DFT results

According to r2SCAN, a (001)-oriented surface of keutschite (AgCu2AsS4) (half a layer of Cu termination above 2 S, from the bulk band edges) has a conduction band minimum below the vacuum level of 4.58 eV.
According to r2SCAN, a (100)-oriented surface of Nd4MgIr (F-43m) (half a layer of Mg termination above 2 Ir and, on the other side, half a layer of Mg termination above Nd) has an averaged surface energy E_surf of 1.05 J/m² and a mean direction-averaged surface stress (tensile positive) of 0.4 N/m.
At the r2SCAN level, a (011)-oriented surface of wolframite-type scandium tantalate (O termination above Sc) shows a surface energy of 1.36 J/m².
At the r²SCAN+rVV10 level, a (001)-oriented surface of La2SbN (P4/nmm) (La termination above Sb) shows a surface energy of 0.48 J/m².
According to r2SCAN, a (0001)-oriented surface of AgZnAl2 (R-3m) (Al termination above Zn and, on the other side, Ag termination above Al) has an averaged surface energy E_surf of 1.10 J/m² and a mean direction-averaged surface stress (tensile positive) of 3.4 N/m.
At the r2SCAN level, a (110)-oriented surface of BaLa4Cu4FeO13 (P4/m) (half a layer of BaFeO termination above O) shows a surface energy of 1.15 J/m².
At the DD-RSH-CAM level, Pb vacancy in Pb(OH)I (Pnma) shows an E(2+/0) - E_VBM of 0.76 eV, an E_CBM - E(2+/0) of 3.47 eV, an E(0/2−) - E_VBM of 1.05 eV and an E_CBM - E(0/2−) of 3.18 eV.
According to r2SCAN, a (011)-oriented surface of PbTi2O5 (Pmmn) (O termination above Pb) has a surface energy of 0.83 J/m².
At the HSE06 level, a (001)-oriented surface of ottemannite tin sesquisulfide (Pnma) (S termination above Sn, from the bulk band edges) shows a conduction band minimum below the vacuum level of 4.36 eV. In the lab, Sn2S3 (Pnma) shows an electron affinity of 3.56 eV (single crystal, 300 K, XPS and IPES).
At the r²SCAN+rVV10 with HSE06 band edges level, As on Te's site in alpha-GeTe (R3m) (in the growth that favours it most) shows a defect formation energy of the 0 charge state for EF at the valence band edge of 0.47 eV and a defect formation energy of the -1 charge state for EF at the valence band edge of 0.47 eV.
At the r²SCAN with HSE06 band edges level, Ga on Al's site in Ga3AlO6 (R-3) (in the growth that favours it most) shows a defect formation energy of the 0 charge state for EF at the valence band edge of 0.12 eV.
At the r2SCAN level, a (0001)-oriented surface of MnCo3Ga2 (P-3m1) (half a layer of Ga termination above Co and Ga) shows a local magnetic moment of the topmost Mn atoms of 3.13 Bohr magnetons.
According to r²SCAN with HSE06 band edges, a substitutional fluorine impurity at the oxygen site (FO) in wolframite indium niobate (Wyckoff site 4g, x = 0.24, y = 0.12, z = 0.6) (remark: further charges may be stable) has a ZPL position for hole capture by a center of charge 0 of 3.89 eV, a Franck–Condon shift for hole capture at charge 0 of 0.85 eV, an average phonon energy for hole capture in charge state 0 of 75 meV, a Huang–Rhys factor (lower bound) for hole capture in the 0 charge state of 11.3, a classical hole capture barrier from the configuration coordinate diagram (initial charge 0) of 2.73 eV and a peak emission energy Eem for hole capture at charge 0 (if radiative) of 3.04 eV.
According to DD-RSH-CAM, a substitutional nitrogen impurity at the sulfur site (NS) in RhSF (P3m1) has an E(1+/0) - E_VBM of 0.19 eV, a donor ionization energy (1+/0) of 2.20 eV, an acceptor ionization energy (0/1−) of 2.15 eV and an E_CBM - E(0/1−) of 0.24 eV.
According to r2SCAN, a (110)-oriented surface of B2 HoRh (HoRh termination above HoRh) has an electron work function of 3.68 eV.
At the r²SCAN+U level, thortveitite-type manganese pyrovanadate shows a magnetic moment per atom of 0.91 μ_B/atom.